DFT results

cubic BaPtZn3 (Pm-3m, cubic) | r²SCAN | density of states within about 0.2 eV of the Fermi level 0.431 states/eV per atom | shear modulus (Hill average) 28.96 GPa | Young's modulus (Hill average) 76.46 GPa | elastic constant C11 192.8 GPa | elastic constant C12 9.83 GPa | elastic constant C44 9.90 GPa
trigonal Au5BiSn4 (P3m1, trigonal) | r²SCAN+SOC | theoretical band gap 0.00 eV